Calculated properties

Al3AuY4 (space group P4/mmm, #123) by DFT-PBEsol -> average volume per atom 22.7 A^3/atom
Al2La2Se, film with its surfaces parallel to the (11-20) planes, thickness: approx. 9 Å, indexing: ordered cell, substitution: Lu for outermost La by DFT-PBEsol -> work function Φ 4.00 eV
V2Te3 (space group C2/m, #12), isolated sheet, 1 layer thick by r2SCAN+D3(BJ) -> formation energy per atom -0.27 eV/atom
InY3Mg2 (space group P-3m1, #164) by PET-MAD-S 1.6 (machine-learned potential) -> bulk elastic modulus 50 GPa
ULi3O4 (space group I4/mmm, #139) by MACE-MPA-0 (machine-learned potential) -> formation energy per atom -2.72 eV/atom
monoclinic Y2O3 (space group C2/m), Au substituting for Y (site 1 of 3), 8.33% Au by DFT-HSE06 (remark: doubtful: the cells may differ in a second way, such as a distortion that only some of them made, so their differences needn't come from the stated change) -> calculated largest energy gap near the Fermi level 3.293 eV, calculated electronic gap between occupied and empty levels 3.293 eV; vs measured: undoped Y2O3 (Ia-3): band gap 5.5 eV
Ga5PAs3Sb (space group Imm2), (010) surface, 8.1 Å film by SCAN+rVV10 -> valence band maximum below the vacuum level 4.84 eV
Ba2Ga3Al (space group Fmmm), neutral Ba vacancy (next to 2 Al and 10 Ga), 24-atom cell, from the pure elements by DFT-r2SCAN -> E_form 3.32 eV